Calculations on RbTlGe2Br6 in C2/c with r2SCAN+rVV10 yield a principal EFG component V_zz at the Rb site of -2.78 ×10²¹ V/m², an electric field gradient asymmetry η at the rubidium nucleus of 0.50, a magnitude of C_Q(Rb) of 8.97 MHz, a position of the highest-frequency peak in the rubidium NQR spectrum of 4.67 MHz, a principal EFG component V_zz at the Tl site of 8.00 ×10²¹ V/m² and an electric field gradient asymmetry η at the thallium nucleus of 0.81.

With HSE06, we obtain for Mg(NH3)2Cl2 in Imma a calculated electronic band gap of 6.41 eV.

Calculations on NaV2Br6 in C2/m with r2SCAN+U+rVV10 yield an ε′(633 nm) of 4.0 and an Im(ε) at 633 nm of 0.55.

With r2SCAN, we obtain for AuRhS2 in C2/c an electron effective mass m* of 0.34 m_e.

With r2SCAN+U, we obtain for Tl2AgCu2F7 in I4/mmm a thallium 6s occupation number per atom of 1.8, a centre of gravity of the occupied Tl 6s states with respect to the top of the valence band of -2.81 eV, a thallium 6p occupation number per atom of 0.5, a centre of gravity of the occupied Tl 6p states with respect to the top of the valence band of -3.68 eV, a silver 4d occupation number per atom of 10 and a centre of gravity of the occupied Ag 4d states with respect to the top of the valence band of -1.01 eV.

Calculations on Ba8Cr3N8 in C2/m with r2SCAN yield a modulus of rigidity of 23.4 GPa, a modulus of elasticity of 60.4 GPa, a transverse contraction ratio of 0.29, a ρ of 5.23 g/cm^3, a bulk modulus of 46.6 GPa and an elastic anisotropy index Aᵁ of 0.23.

With r2SCAN, we obtain for Ba2ScPd4Sn3 in P-4m2 a ρ of 7.51 g/cm^3.

Calculations on NaPbYF6 in P42nm with HSE06 yield a calculated E_g (direct) of 6.59 eV, a bandgap calculated with spin–orbit coupling (SOC) of 6.04 eV and a calculated E_g^dir (with SOC) of 6.04 eV.